| compound | case | theory | remark | result |
|---|---|---|---|---|
| dried amorphous SiO2, with strained, exposed Si and 1.4 free OH per nm² | (cyclopentadienyl)tris(dimethylamido)hafnium adsorbed, 1.45 nm² cell | transition-state theory on optB88-vdW//r²SCAN+rVV10 | not checked against measurements; one patch of a glass that a learned potential made; the adsorbed molecule has a nearly broken bond; the slab has a lower form | Arrhenius E<sub>des</sub> for intact molecular desorption at 250 °C 3.34 eV; log10 of the first-order rate constant for molecular desorption in s⁻¹ at 150 °C -16.6; log10 of the first-order rate constant for molecular desorption in s⁻¹ at 250 °C -8.9; log10 of the first-order rate constant for molecular desorption in s⁻¹ at 350 °C -3.8; log10 of the first-order rate constant for molecular desorption in s⁻¹ at 450 °C -0.1 |
| quartz-type germanium oxide | oxygen divacancy (VO–VO), charge +1, spin 1/2, about C1 symmetry, nucleus: O with 2 Ge at 1.73 to 1.77 Å, 3.55 Å from the atom with the most spin | HSE06 | this charge is never the stable one | smallest-magnitude principal value of the ¹⁷O hyperfine tensor -15.3 MHz; principal component of A(¹⁷O) with the second-largest magnitude -15.5 MHz; ¹⁷O HFC principal value A<sub>ii</sub> (greatest in magnitude) -26.6 MHz; core-polarisation term of the isotropic ¹⁷O HFCC 2.49 MHz |
| gas-phase DI process e⁻ + Fe(O<sub>2</sub>CH)<sub>2</sub> → 2e⁻ + Fe(O<sub>2</sub>CH)⁺ + O<sub>2</sub>CH | - | B2GP-PLYP-D3(BJ)//ωB97X-D3(BJ) | not checked against measurements | reaction threshold energy from thermochemistry at 0 K 12.52 eV |
| the reaction Al(CH3CH(CH2)CH3)* → Al* + CH3CH(CH2)CH3* on Al/Ir-terminated IrAl(110) | - | harmonic transition-state theory on optB88-vdW//rev-vdW-DF2 | the same calculation in rev-vdW-DF2 missed its lab check on barriers; a much lower path may exist | log10 of the forward rate coefficient in s⁻¹ at 200 °C -3.5; log10 of the forward rate coefficient in s⁻¹ at 300 °C -0.7; log10 of the forward rate coefficient in s⁻¹ at 400 °C 1.3; log₁₀(k_−1/s⁻¹), reverse step, per site with θ = 1 for each reacting adsorbate, T = 300 °C 6.3 |
| zinc- and silicon-codoped wurtzite GaN, with 8.33% and 8.33% of cation sites occupied, respectively | film orientation (0001), 0% biaxial strain, single quasi-random Ga<sub>40</sub>Zn<sub>4</sub>Si<sub>4</sub>N<sub>48</sub> supercell, mono-domain | PBEsol | the same calculation in r2SCAN+rVV10 missed its lab check | piezoelectric modulus d<sub>33</sub>,f of a laterally clamped film along the surface normal 1.91 pm/V |
| Fe adatom on substrate-free graphene with a nanopore of four missing atoms (one C and its three nearest neighbours) | relaxed adsorption geometry | r²SCAN+rVV10 | the spin state depends on the k-mesh | Hirshfeld spin population of Fe, N↑ − N↓ 2.48 μ_B; net spin moment 2 μ_B |
| heavily B-doped 4H-SiC (P6_3mc) with 6.25% substitution on the Si sublattice (3.0×10²¹ cm⁻³) | neutral dopant in a periodic supercell, hexagonal site with 4 C neighbors, undoped r2SCAN lattice parameters, 3m site symmetry, without SOC | r2SCAN | the same calculation in HSE06 missed its lab check; another form is close in energy, and other methods may prefer it | rigid-band optical effective mass of the undoped host along the c axis at the same hole density 1.08 mₑ; conductivity effective mass perpendicular to c for the undoped host with rigid bands at the same hole concentration 1.16 mₑ |
| the gas-phase reaction InBr3 + H2S → InBr2(SH) + HBr | - | ωB97M-V//PBE0-D3(BJ) | not checked against measurements | enthalpy change of the reaction at 298 K 36.9 kJ mol⁻¹; Gibbs free energy change of the reaction at 298 K and 1 bar 34 kJ mol⁻¹; Gibbs free energy change of the reaction at 500 K and 1 bar 32 kJ mol⁻¹; Gibbs free energy change of the reaction at 700 K and 1 bar 30 kJ mol⁻¹ |